DFT results

| formula | case | method | remark | EA (Arrhenius) for volatile product desorption at 250 °C [eV] | log10 k in s⁻¹ for the product desorption step at 250 °C |
|---|---|---|---|---|---|
| amorphous SiO2 surface with an OH density of 4.1 nm⁻² | reaction O-H* + Mo(MeCp)(CO)2(NO) → O-Mo(CO)2(NO)* + MeCpH (Mo(MeCp)(CO)2(NO) = dicarbonyl(methylcyclopentadienyl)(nitrosyl)molybdenum), cell footprint 1.45 nm², gas pressure set to 10 Pa | transition-state theory on optB88-vdW//r2SCAN+rVV10 | not checked against measurements; one patch of a glass that a learned potential made; the slab has a lower form | 0.91 | 8.9 |
| amorphous Al2O3 surface with an OH density of 7.2 nm⁻² | reaction O-H* + PCl3 → O-PCl2* + HCl, cell footprint 1.11 nm², gas pressure set to 10 Pa | transition-state theory on optB88-vdW//r2SCAN+rVV10 | not checked against measurements; one patch of a glass that a learned potential made; other bonds change too; the slab has a lower form | 0.44 | 10.7 |